Calculations on the aqueous cleavage of the Si-O bond of Si(OH)3-OC2H5 (a cluster model of deposited SiO2) by HF2⁻ (with 3 extra explicit water molecules and 1 M etchant, via an associative route) with LC-ωPBE-D3(BJ)/SMD//B3LYP-D4 (remark: this method missed its lab check) yield a Gibbs free energy of the reactant complex relative to the separated reactants at 25 °C of 14.5 kJ/mol, a G(TS1) − G(separated reactants) for Si–F bond formation with H transfer at 25 °C of 54.0 kJ/mol, a free energy of intermediate 1 (adduct) at 25 °C with respect to the separated reactants of 38.5 kJ/mol, a free energy of the second transition state (2 hydrogen transfers) with respect to the isolated reactants at 25 °C of 51.6 kJ/mol, a G(INT2, adduct) − G(separated reactants) at 25 °C of 33.7 kJ/mol and a ΔG_PC relative to isolated reactants (T = 25 °C) of 3.7 kJ/mol.

Calculations on water-induced In–P bond scission in aqueous In(OH)₂(H₂O)-PH₂ (a molecular model of InP) (neat H₂O, hydrolytic route, 4 added explicit H₂O) with ωB97M-V/SMD//B3LYP-D4 (remark: this method missed its lab check; includes the metal's uptake of water; the metal may hold too few waters) yield a Gibbs free energy of the reactant complex relative to the separated reactants at 25 °C of -1.1 kJ/mol, a Gibbs energy of the first transition state relative to the separated reactants (3 H transfers, 25 °C) of 90.0 kJ/mol, a Gibbs energy of the reaction intermediate referenced to the infinitely separated reactants (bond still intact, nothing newly coordinated to the metal except water, 25 °C) of 33.5 kJ/mol and a ΔG_PC relative to isolated reactants (T = 25 °C) of 21.8 kJ/mol.

With PBE0-D3(BJ)/SMD//B3LYP-D4, we obtain for the aqueous cleavage of the Si-N bond of SiF2-NH in the ring SiF2NH(SiH2NH)2 (a cluster model of silicon nitride) by water (associative reaction in pure water with 3 more waters included explicitly) (remark: this method missed its lab check) a Gibbs free energy of the reactant complex relative to the separated reactants at 25 °C of 22.9 kJ/mol, a ΔG‡(TS1) vs. separated reactants (Si–O formation, 25 °C) of 57.2 kJ/mol, a free energy of intermediate 1 (adduct) at 25 °C with respect to the separated reactants of 46.3 kJ/mol, a ΔG(separated reactants → TS2) at 25 °C (H transfer) of 54.9 kJ/mol, a G(INT2, adduct) − G(separated reactants) at 25 °C of 30.2 kJ/mol and a ΔG(TS3, 2 H transfers) vs. separated reactants at 25 °C of 47.8 kJ/mol.

Calculations on the aqueous cleavage of the Si-O bond of Si(OH)3-OSO2OH (a cluster model of SiO2 in sulfuric acid) by water (associative reaction in pure water with 3 more waters included explicitly) with r2SCAN-D4/SMD//B3LYP-D4 (remark: this method missed its lab check) yield a Gibbs free energy of the reactant complex relative to the separated reactants at 25 °C of -46.7 kJ/mol, a ΔG‡(TS1) vs. separated reactants (Si–O formation, 25 °C) of -21.8 kJ/mol, a Gibbs free energy of the intermediate (adduct) relative to the separated reactants at 25 °C of -25.3 kJ/mol, a free-energy change from the separated reactants to the second transition state (Si–O bond scission accompanied by hydrogen transfer) at 25 °C of -10.7 kJ/mol and a ΔG_PC relative to isolated reactants (T = 25 °C) of -54.2 kJ/mol.

With ωB97M-V/C-PCM//B3LYP-D4, we obtain for the combined attack of H₃PO₄(aq) and H₃O⁺(aq) that cleaves the Si–N bond in silicon nitride modeled as the cluster Si(OH)₃-NHSiH₃ (reactants plus 3 explicit H2O, preformed etchant complex conc. 1 M, associative mechanism) (remark: this method missed its lab check) a Gibbs free energy of the reactant complex relative to the separated reactants at 25 °C of 1.7 kJ/mol, a ΔG‡(TS1) vs. separated reactants (Si–O formation, 25 °C) of 31.8 kJ/mol, a Gibbs free energy of the intermediate (adduct) relative to the separated reactants at 25 °C of -8.4 kJ/mol, a G_rel(TS2) at 25 °C (Si–N bond rupture, isolated reactants = 0) of 5.2 kJ/mol and a ΔG_PC relative to isolated reactants (T = 25 °C) of -63.7 kJ/mol.

Calculations on the aqueous-phase HCl attack that cleaves the Sn–O bond of the Sn-silicate model cluster Sn(OH)₃-OSi(OH)₃ (3 additional explicit water molecules, 1 M preassociated etchant, incoming ligand binds to the metal first) with LC-ωPBE-D3(BJ)/SMD//B3LYP-D4 (remark: this method missed its lab check; includes the metal's uptake of water; the metal may hold too few waters; forms with a further bridge, which can be much lower, were left out) yield a Gibbs free energy of the reactant complex relative to the separated reactants at 25 °C of -64.4 kJ/mol, a ΔG‡(TS1) vs. separated reactants (Sn–Cl formation, 25 °C) of -27.6 kJ/mol, a ΔG for forming the first intermediate, with the bond unbroken and a new non-water ligand on the metal, from the separate reactants at 25 °C of -83.4 kJ/mol, a free energy of the second transition state (2 hydrogen transfers) with respect to the isolated reactants at 25 °C of -49.8 kJ/mol, a G(INT2) − G(separated reactants) at 25 °C (bond intact, new non-aqua ligand on the metal) of -50.2 kJ/mol and a G_rel of the 3rd TS (Sn-O bond-breaking step, T = 25 °C, zero at isolated reactants) of -33.3 kJ/mol.

With PBE0-D3(BJ)/SMD//B3LYP-D4, we obtain for the Si-N bond-breaking reaction in wet etching of silicon nitride by aqueous F⁻ (cluster model Si(NH₂)₃-NHSiH₃) (with 3 extra explicit water molecules and 1 M etchant, via an associative route) (remark: this method missed its lab check) a Gibbs free energy of the reactant complex relative to the separated reactants at 25 °C of 20.4 kJ/mol, a ΔG‡(TS1) vs. separated reactants (Si–F formation, 25 °C) of 68.1 kJ/mol, a free energy of intermediate 1 (adduct) at 25 °C with respect to the separated reactants of 46.7 kJ/mol, a ΔG(separated reactants → TS2) at 25 °C (H transfer) of 68.9 kJ/mol, a G(INT2, adduct) − G(separated reactants) at 25 °C of 71.7 kJ/mol and a G_rel of the 3rd TS (Si-N bond-breaking step, T = 25 °C, zero at isolated reactants) of 85.6 kJ/mol.

Calculations on the aqueous reaction in which ethaneperoxoic acid oxidizes Si(OH)₃-H at its Si–H bond (microsolvated by 3 additional H2O, c(etchant) = 1 mol/L, oxidation in multiple steps) with ωB97M-V/SMD//B3LYP-D4 (remark: this method missed its lab check) yield a Gibbs free energy of the reactant complex relative to the separated reactants at 25 °C of 10.5 kJ/mol, a free energy of intermediate 1 (adduct) at 25 °C with respect to the separated reactants of 66.2 kJ/mol, a free energy of the second transition state (2 hydrogen transfers) with respect to the isolated reactants at 25 °C of 70.2 kJ/mol, a G(INT2, adduct) − G(separated reactants) at 25 °C of 44.0 kJ/mol and a ΔG_PC relative to isolated reactants (T = 25 °C) of -439.9 kJ/mol.

Calculations on the oxidation by aqueous Br₂ of the Si–Si bond in silicon modeled as a Si(SiH₃)₂(OH)–SiH₃ cluster (etchant conc. 1 M, single-step oxidation, 3 added explicit H₂O) with ωB97M-V/C-PCM//B3LYP-D4 (remark: this method missed its lab check; a structure keeps a stray imaginary mode) yield a Gibbs free energy of the reactant complex relative to the separated reactants at 25 °C of 24.0 kJ/mol.

With ωB97M-V/C-PCM//B3LYP-D4, we obtain for the aqueous oxidation of the Si-Si bond of SiH2(OH)-SiH2PH2 (a cluster model of phosphorus-doped silicon) by HO2⁻ (microsolvated by 3 additional H2O, c(etchant) = 1 mol/L, oxidation in multiple steps) (remark: this method missed its lab check) a Gibbs free energy of the reactant complex relative to the separated reactants at 25 °C of -16.7 kJ/mol, a ΔG‡(TS1) vs. separated reactants (Si–O formation, 25 °C) of 11.2 kJ/mol, a Gibbs free energy of the intermediate (adduct) relative to the separated reactants at 25 °C of -9.3 kJ/mol, a TS2 free energy relative to the sum of the isolated reactants (Si-O forms as Si-Si and O-O break with H transfer, T = 25 °C) of 2.0 kJ/mol and a ΔG_PC relative to isolated reactants (T = 25 °C) of -548.3 kJ/mol.

Calculations on the oxidation of the Ge–Si bond in the SiGe cluster model Ge(SiH₃)(OH)₂-SiH₃ by Cl₂ in aqueous solution (etchant conc. 1 M, single-step oxidation, 3 added explicit H₂O) with ωB97M-V/SMD//B3LYP-D4 (remark: this method missed its lab check) yield a Gibbs free energy of the reactant complex relative to the separated reactants at 25 °C of 17.4 kJ/mol, a Gibbs energy at 25 °C of the activated complex (forming Ge···Cl and Si···Cl, breaking Ge···Si and Cl···Cl) minus that of the isolated reactants of 81.1 kJ/mol and a ΔG_PC relative to isolated reactants (T = 25 °C) of -356.8 kJ/mol.

With PBE0-D3(BJ)/SMD//B3LYP-D4, we obtain for the Zr(OH)₃-NH₂ + HCl reaction in water (Zr–N cleavage, cluster model of an oxidized Zr nitride surface) (3 additional explicit water molecules, 1 M preassociated etchant, incoming ligand binds to the metal first) (remark: this method missed its lab check; includes the metal's uptake of water; the metal may hold too few waters) a Gibbs free energy of the reactant complex relative to the separated reactants at 25 °C of -124.4 kJ/mol, a ΔG‡(TS1) vs. separated reactants (Zr–Cl formation, 25 °C) of -85.4 kJ/mol, a Gibbs free energy of the intermediate (bond intact, new non-water ligand on the metal) relative to the separated reactants at 25 °C of -122.9 kJ/mol, a G_rel(TS2) at 25 °C (Zr–N bond rupture, isolated reactants = 0) of -72.6 kJ/mol and a ΔG_PC relative to isolated reactants (T = 25 °C) of -116.8 kJ/mol.

Calculations on the aqueous cleavage of the Si-Si bond of Si(SiH3)2(OH)-SiH3 (a cluster model of silicon) by HF2⁻ (2 further explicit waters, etchant at 1 mol/L, associative path) with LC-ωPBE-D3(BJ)/SMD//B3LYP-D4 (remark: this method missed its lab check) yield a Gibbs free energy of the reactant complex relative to the separated reactants at 25 °C of 19.2 kJ/mol, a free energy of TS1 with respect to the isolated reactants at 25 °C (Si–F formation with 2 H transfers) of 58.3 kJ/mol, a free energy of intermediate 1 (adduct) at 25 °C with respect to the separated reactants of 37.2 kJ/mol, a relative Gibbs energy of TS2 (Si-Si cleavage, 25 °C, separated reactants = 0) of 95.7 kJ/mol, a Gibbs free energy of the second intermediate (bond cleaved, new group on the central atom) relative to the separated reactants at 25 °C of 88.1 kJ/mol and a ΔG_PC relative to isolated reactants (T = 25 °C) of -75.3 kJ/mol.

Calculations on the aqueous cleavage of the Ga-O bond of Ga(OH)2(H2O)-OSn(OH)3 (a cluster model of an oxide of In, Ga, Zn or Sn, such as IGZO or ITO) by acid hydrolysis with H3O⁺ (3 extra explicit H2O, [etchant] = 1 M, hydrolysis pathway) with LC-ωPBE-D3(BJ)/SMD//B3LYP-D4 (remark: this method missed its lab check; includes the metal's uptake of water; the metal may hold too few waters; forms with a further bridge, which can be much lower, were left out) yield a Gibbs free energy of the reactant complex relative to the separated reactants at 25 °C of -56.4 kJ/mol, a Gibbs free energy of activation for Ga–O bond cleavage at 25 °C relative to the separated reactants of -8.4 kJ/mol and a ΔG_PC relative to isolated reactants (T = 25 °C) of -35.9 kJ/mol.

With ωB97M-V/C-PCM//B3LYP-D4, we obtain for the aqueous cleavage of the Hf-O bond of Hf(OH)3-OTi(OH)3 (a cluster model of doped or mixed HfO2) by acid hydrolysis with H3O⁺ (3 extra explicit H2O, [etchant] = 1 M, hydrolysis pathway) (remark: this method missed its lab check; includes the metal's uptake of water; the metal may hold too few waters; forms with a further bridge, which can be much lower, were left out) a Gibbs free energy of the reactant complex relative to the separated reactants at 25 °C of -98.9 kJ/mol, a Gibbs free energy of activation for Hf–O bond cleavage at 25 °C relative to the separated reactants of 2.5 kJ/mol and a ΔG_PC relative to isolated reactants (T = 25 °C) of -71.5 kJ/mol.

With r2SCAN-D4/SMD//B3LYP-D4, we obtain for gallium–oxygen bond rupture by the combined action of HF and H₃O⁺ in water for the Ga(OH)₂(H₂O)–OSi(OH)₃ cluster representing gallium silicate (3 additional explicit water molecules, 1 M preassociated etchant, incoming ligand binds to the metal first) (remark: this method missed its lab check; includes the metal's uptake of water; the metal may hold too few waters; forms with a further bridge, which can be much lower, were left out) a Gibbs free energy of the reactant complex relative to the separated reactants at 25 °C of -29.5 kJ/mol, a G(TS1) − G(separated reactants) for Ga–F bond formation with H transfer at 25 °C of -8.2 kJ/mol, a ΔG for forming the first intermediate, with the bond unbroken and a new non-water ligand on the metal, from the separate reactants at 25 °C of -59.1 kJ/mol, a ΔG(separated reactants → TS2) at 25 °C (H transfer) of -26.6 kJ/mol, a G(INT2) − G(separated reactants) at 25 °C (bond intact, new non-aqua ligand on the metal) of -31.1 kJ/mol and a G_rel of the 3rd TS (Ga-O bond-breaking step, T = 25 °C, zero at isolated reactants) of -21.8 kJ/mol.

With DLPNO-CCSD(T)/CBS//B3LYP-D4 plus ωB97M-V/SMD solvation, we obtain for the aqueous cleavage of the Si-N bond of SiCl(OH)2-NHSiH3 (a cluster model of nitride with leftover Cl) by HF (with 3 extra explicit water molecules and 1 M etchant, via an associative route) (remark: this method missed its lab check) a Gibbs free energy of the reactant complex relative to the separated reactants at 25 °C of 22.3 kJ/mol, a free energy of TS1 with respect to the isolated reactants at 25 °C (Si–F formation with 2 H transfers) of 53.0 kJ/mol, a free energy of intermediate 1 (adduct) at 25 °C with respect to the separated reactants of 18.6 kJ/mol, a G(INT2, adduct) − G(separated reactants) at 25 °C of -16.9 kJ/mol, a G_rel of the 3rd TS (Si-N bond-breaking step, T = 25 °C, zero at isolated reactants) of -1.3 kJ/mol and a ΔG_PC relative to isolated reactants (T = 25 °C) of -50.7 kJ/mol.

With LC-ωPBE-D3(BJ)/SMD//B3LYP-D4, we obtain for the aqueous reaction SiF₃-N(SiH₃)₂ + F⁻ + NH₄⁺ (Si–N cleavage, silicon nitride cluster model) (reactants plus 3 explicit H2O, preformed etchant complex conc. 1 M, associative mechanism) (remark: this method missed its lab check) a Gibbs free energy of the reactant complex relative to the separated reactants at 25 °C of 35.1 kJ/mol, a free energy of intermediate 1 (adduct) at 25 °C with respect to the separated reactants of -30.7 kJ/mol, a free energy of the second transition state (formation of the Si–O bond) relative to the isolated reactants at 25 °C of -1.0 kJ/mol, a G(INT2, adduct) − G(separated reactants) at 25 °C of -6.2 kJ/mol, a ΔG‡ for H transfer via TS3 measured from the separated reactants at 25 °C of 6.4 kJ/mol and a ΔG(separated reactants → adduct IM3) at 25 °C of -3.7 kJ/mol.

With ωB97M-V/SMD//B3LYP-D4, we obtain for the aqueous cleavage of the Ga-O bond of Ga(OH)2(H2O)-OGa(OH)2(H2O) (a cluster model of Ga2O3) by water (3 further explicit waters, in pure water, hydrolysis) (remark: this method missed its lab check; includes the metal's uptake of water; the metal may hold too few waters; forms with a further bridge, which can be much lower, were left out) a Gibbs free energy of the reactant complex relative to the separated reactants at 25 °C of -4.9 kJ/mol, a Gibbs free energy of activation for Ga–O bond cleavage at 25 °C relative to the separated reactants of 26.4 kJ/mol and a ΔG_PC relative to isolated reactants (T = 25 °C) of 4.5 kJ/mol.

With LC-ωPBE-D3(BJ)/SMD//B3LYP-D4, we obtain for the Si-N bond-breaking step in wet etching of hydrogen-rich nitride or polysilazane by water alone (cluster model SiH₂(NH₂)-NHSiH₃) (associative reaction in pure water with 3 more waters included explicitly) (remark: this method missed its lab check) a Gibbs free energy of the reactant complex relative to the separated reactants at 25 °C of 14.2 kJ/mol, a ΔG‡(TS1) vs. separated reactants (Si–O formation, 25 °C) of 78.9 kJ/mol, a free energy of intermediate 1 (adduct) at 25 °C with respect to the separated reactants of -15.5 kJ/mol, a ΔG(separated reactants → TS2) at 25 °C (H transfer) of 20.9 kJ/mol, a G(INT2, adduct) − G(separated reactants) at 25 °C of 17.8 kJ/mol and a ΔG(separated reactants → adduct IM3) at 25 °C of -4.6 kJ/mol.

With PBE0-D3(BJ)/SMD//B3LYP-D4, we obtain for the aqueous cleavage of the Si-O bond of Si(CH3)(OCH3)(CH2OC(O)(C(CH3)(=CH2)))-OCH3 by OH⁻ (with 3 extra explicit water molecules and 1 M etchant, via an associative route) (remark: this method missed its lab check) a Gibbs free energy of the reactant complex relative to the separated reactants at 25 °C of 31.8 kJ/mol, a ΔG‡(TS1) vs. separated reactants (Si–O formation, 25 °C) of 62.4 kJ/mol, a Gibbs free energy of the intermediate (adduct) relative to the separated reactants at 25 °C of 32.3 kJ/mol, a G_rel(TS2) at 25 °C (Si–O bond rupture, isolated reactants = 0) of 49.1 kJ/mol and a ΔG_PC relative to isolated reactants (T = 25 °C) of -13.5 kJ/mol.

With DLPNO-CCSD(T)/CBS//B3LYP-D4 plus ωB97M-V/SMD solvation, we obtain for the Si-O hydrolysis step in acidic wet etching of low-k OSG (modeled by the Si(CH₃)₃-OSiH₃ cluster) with aqueous H₃O⁺ (direct reaction in 1 M etchant without forming an adduct, 3 extra explicit solvent waters) (remark: this method missed its lab check; probably too high, as the hydronium must stay beside the bond) a Gibbs free energy of the reactant complex relative to the separated reactants at 25 °C of 40.3 kJ/mol, a ΔG‡ relative to separated reactants (Si-O forming, Si-O breaking, 2 H transfers, 25 °C) of 99.5 kJ/mol and a ΔG_PC relative to isolated reactants (T = 25 °C) of 53.3 kJ/mol.

Calculations on aqueous Si-Si bond oxidation by H₂O₂ with added HF in the SiH(SiH₃)₂-SiH₃ cluster used to model silicon (stepwise oxidation by 1 molar preassociated etchant with 3 added explicit waters) with ωB97M-V/C-PCM//B3LYP-D4 (remark: this method missed its lab check) yield a Gibbs free energy of the reactant complex relative to the separated reactants at 25 °C of 36.5 kJ/mol, a free energy of TS1 with respect to the isolated reactants at 25 °C (Si–O formation with 4 H transfers) of 124.6 kJ/mol, a G_rel (intermediate, scissile bond intact, 25 °C, zero at separated reactants) of 118.6 kJ/mol, a Gibbs free energy change from the free reactants to the second transition state (Si–O bond forms as the Si–Si and O–O bonds break, with 2 hydrogen transfers) at 25 °C of 135.1 kJ/mol and a ΔG_PC relative to isolated reactants (T = 25 °C) of -456.3 kJ/mol.

Calculations on Si–O bond cleavage in Si(OH)₂F-OSi(OH)₃ (a cluster model of SiO₂) by OH⁻ in aqueous solution (with 4 extra explicit water molecules and 1 M etchant, via an associative route) with ωB97M-V/C-PCM//B3LYP-D4 (remark: this method missed its lab check) yield a Gibbs free energy of the reactant complex relative to the separated reactants at 25 °C of -42.5 kJ/mol, a G(TS1) − G(separated reactants) for Si–O bond formation with H transfer at 25 °C of -15.3 kJ/mol, a Gibbs free energy of the intermediate (adduct) relative to the separated reactants at 25 °C of -50.8 kJ/mol, a G_rel(TS2) at 25 °C (Si–O bond rupture, isolated reactants = 0) of -5.3 kJ/mol and a ΔG_PC relative to isolated reactants (T = 25 °C) of -32.0 kJ/mol.

With ωB97M-V/SMD//B3LYP-D4, we obtain for Ge–Ge bond scission by OH⁻ in water for the germanium model cluster GeH(GeH₃)₂–GeH₃ (direct reaction in 1 M etchant without forming an adduct, 3 extra explicit solvent waters) (remark: this method missed its lab check) a Gibbs free energy of the reactant complex relative to the separated reactants at 25 °C of 29.0 kJ/mol, a relative free energy of the post-cleavage intermediate carrying a new group on its center (25 °C, sum of isolated reactants set to zero) of 86.5 kJ/mol, a ΔG(separated reactants → TS2) at 25 °C (H transfer) of 115.6 kJ/mol and a ΔG_PC relative to isolated reactants (T = 25 °C) of 41.1 kJ/mol.

Calculations on Ga–As bond cleavage in Ga(OH)₂(H₂O)-AsH₂ (GaAs cluster model) by acetic acid in aqueous solution (explicit solvation by 3 further H2O, 1 mol dm⁻³ etchant, mechanism in which the metal first coordinates the new ligand) with PBE0-D3(BJ)/SMD//B3LYP-D4 (remark: this method missed its lab check; includes the metal's uptake of water; the metal may hold too few waters) yield a Gibbs free energy of the reactant complex relative to the separated reactants at 25 °C of -18.4 kJ/mol, a Gibbs energy of the first transition state relative to the separated reactants (3 H transfers, 25 °C) of 67.4 kJ/mol, a Gibbs energy of the first intermediate relative to the separated reactants (with the bond whole and no new group other than water on the metal, 25 °C) of 23.8 kJ/mol, a G(TS2) − G(separated reactants) for the Ga–O bond-forming and H-transfer step at 25 °C of 23.5 kJ/mol, a G(INT2) − G(separated reactants) at 25 °C (bond intact, new non-aqua ligand on the metal) of 10.8 kJ/mol and a ΔG_PC relative to isolated reactants (T = 25 °C) of -1.0 kJ/mol.

Calculations on the aqueous cleavage of the Ti-N bond of Ti(NH2)3-NHTi(NH2)3 (a cluster model of a nitrogen-rich nitride of Ti) by HF (explicit solvation by 3 further H2O, 1 mol dm⁻³ etchant, mechanism in which the metal first coordinates the new ligand) with PBE0-D3(BJ)/SMD//B3LYP-D4 (remark: this method missed its lab check; includes the metal's uptake of water; the metal may hold too few waters; forms with a further bridge, which can be much lower, were left out) yield a Gibbs free energy of the reactant complex relative to the separated reactants at 25 °C of -361.7 kJ/mol, a ΔG‡(TS1) vs. separated reactants (Ti–F formation, 25 °C) of -357.0 kJ/mol, a Gibbs free energy of the intermediate (bond intact, new non-water ligand on the metal) relative to the separated reactants at 25 °C of -391.3 kJ/mol, a G_rel(TS2) at 25 °C (Ti–N bond rupture, isolated reactants = 0) of -366.5 kJ/mol and a ΔG_PC relative to isolated reactants (T = 25 °C) of -388.5 kJ/mol.

With DLPNO-CCSD(T)/CBS//B3LYP-D4 plus ωB97M-V/SMD solvation, we obtain for the aqueous cleavage of the Si-H bond of Si(OSiH3)(SiH3)(OH)-H (a cluster model of silicon with oxygen) by OH⁻ (3 further explicit waters, etchant at 1 mol/L, associative path) (remark: this method missed its lab check) a Gibbs free energy of the reactant complex relative to the separated reactants at 25 °C of -16.7 kJ/mol, a free energy of TS1 with respect to the isolated reactants at 25 °C (Si–O formation with 2 H transfers) of 35.4 kJ/mol, a free energy of intermediate 1 (adduct) at 25 °C with respect to the separated reactants of 0.2 kJ/mol, a G_rel(TS2) at 25 °C (Si–H bond rupture, isolated reactants = 0) of 35.8 kJ/mol, a Gibbs free energy of the second intermediate (bond cleaved, new group on the central atom) relative to the separated reactants at 25 °C of 18.5 kJ/mol and a ΔG_PC relative to isolated reactants (T = 25 °C) of -103.8 kJ/mol.

Calculations on the aqueous cleavage of the Si-C bond of Si(OH)3-CH3 (a cluster model of a low-k organosilicate) by water (helped by ethylenediamine) (3 further explicit waters, etchant at 1 mol/L, associative path) with r2SCAN-D4/SMD//B3LYP-D4 (remark: this method missed its lab check) yield a Gibbs free energy of the reactant complex relative to the separated reactants at 25 °C of 1.3 kJ/mol, a G(TS1) − G(separated reactants) for Si–O bond formation with H transfer at 25 °C of 51.5 kJ/mol, a Gibbs free energy of the intermediate (adduct) relative to the separated reactants at 25 °C of 49.1 kJ/mol, a free energy of the second transition state (Si–C bond breaking and hydrogen transfer) relative to the isolated reactants at 25 °C of 145.3 kJ/mol and a ΔG_PC relative to isolated reactants (T = 25 °C) of -98.3 kJ/mol.

Calculations on Nb–O bond cleavage in NbO(OH)₂-ONbO(OH)₂ (a cluster model of Nb₂O₅) by HF₂⁻ in aqueous solution (explicit solvation by 3 further H2O, 1 mol dm⁻³ etchant, mechanism in which the metal first coordinates the new ligand) with ωB97M-V/C-PCM//B3LYP-D4 (remark: this method missed its lab check; includes the metal's uptake of water; the metal may hold too few waters; forms with a further bridge, which can be much lower, were left out) yield a Gibbs free energy of the reactant complex relative to the separated reactants at 25 °C of -14.6 kJ/mol, a ΔG for forming the first intermediate, with the bond unbroken and a new non-water ligand on the metal, from the separate reactants at 25 °C of -103.2 kJ/mol, a free energy of the second transition state (formation of the Nb–F bond) relative to the isolated reactants at 25 °C of -50.6 kJ/mol, a G(INT2) − G(separated reactants) at 25 °C (bond intact, new non-aqua ligand on the metal) of -129.4 kJ/mol, a ΔG‡ for H transfer via TS3 measured from the separated reactants at 25 °C of -72.4 kJ/mol and a ΔG of INT3 vs. separated reactants (bond intact, new ligand other than H2O on the metal, 25 °C) of -95.5 kJ/mol.

Calculations on H₃O⁺-assisted hydrolysis of Ti(OH)₃–OTi(OH)₃ (a cluster mimicking TiO₂) at the Ti–O bond in water (3 extra explicit H2O, [etchant] = 1 M, hydrolysis pathway) with ωB97M-V/SMD//B3LYP-D4 (remark: this method missed its lab check; includes the metal's uptake of water; the metal may hold too few waters; forms with a further bridge, which can be much lower, were left out) yield a Gibbs free energy of the reactant complex relative to the separated reactants at 25 °C of 4.8 kJ/mol, a Gibbs free energy of activation for Ti–O bond cleavage at 25 °C relative to the separated reactants of 40.1 kJ/mol and a ΔG_PC relative to isolated reactants (T = 25 °C) of 31.6 kJ/mol.

With ωB97M-V/C-PCM//B3LYP-D4, we obtain for the aqueous oxidation of the Si-H bond of Si(SiH3)3-H (a cluster model of silicon) by H2O2 with HCl (3 further explicit waters, etchant at 1 mol/L, its parts already together, one-step oxidation) (remark: this method missed its lab check) a Gibbs free energy of the reactant complex relative to the separated reactants at 25 °C of 34.8 kJ/mol and a ΔG_PC relative to isolated reactants (T = 25 °C) of -389.2 kJ/mol.